Within PBE, the (100) surface of RuCS in Pmn21 (7.1 Å film) is found to have a density of electronic states g(E) within roughly 0.2 eV on either side of the Fermi level of 0.431 states/eV per atom.

A Sn atom occupying a Ti lattice site in TiN (on 1 of 16 sublattice sites) was studied in LDA, where its density of electronic states g(E) within roughly 0.4 eV on either side of the Fermi level equals 0.367 states/eV per atom.

Within r2SCAN+D4+SOC, In3PSb2 in P3m1, #156 is found to have a density of electronic states g(E) within roughly 0.4 eV on either side of the Fermi level of 0.041 states/eV per atom.

Within r2SCAN, a S atom occupying a P lattice site in ordered GaAs0.25P0.25Sb0.5 in Pm, #6 (on 1 of 4 sublattice sites) is found to have an energy of substitution of 0.38 eV.